DFT results

formula  symmetry  functional  result
TiW  Cmmm  r2SCAN-L  D(E) averaged from about 0.4 eV below to about 0.4 eV above EF 1.278 states/eV per atom
hexagonal Cu₅Si  P6̄2m, No. 189  MACE-MPA-0 (machine-learned potential)  c44 45.77 GPa; νH 0.356; longitudinal wave velocity of the polycrystalline aggregate 5.072 km s⁻¹; polycrystalline shear wave velocity 2.401 km s⁻¹; elastic Debye temperature θD 352.1 K
cubic TiPt  P2₁3, No. 198  r²SCAN  formation energy from the elements -0.87 eV/atom
rhombohedral InB₆As₇  R3, No. 146  SOGGA  harmonic average of the effective mass of holes over crystal directions 0.248 m₀; Hill shear modulus 95.69 GPa; polycrystalline Young's modulus (Hill) 227.9 GPa; c11 258.5 GPa; c12 56.28 GPa